{"formula": "CdCuO2", "sg": "#123", "xc": "rev-vdW-DF2", "frequency of the lowest Γ-point optical mode (negative values denote imaginary frequencies) [cm-1]": -185.7}
{"formula": "Ba2Sb2O5", "sg": "#14", "xc": "DFT (r2SCAN)", "shortest Sb nearest-neighbour distance [angstrom]": 1.955, "distance from Sb to its farthest first-shell neighbor [angstrom]": 2.108}
{"formula": "pyrochlore Cd2Sb2O7", "case": "-1% equibiaxial strain in (001)", "xc": "HSE06@PBE", "computed electronic band gap [eV]": 1.92}
{"formula": "Sr2FeO3Cl", "sg": "P4/nmm", "case": "spins alternating (100) planes", "xc": "DFT (PBEsol)", "crystallographic density Dx [g/cc]": 4.856, "average nearest-neighbor distance ⟨dNN⟩ [angstrom]": 2.243}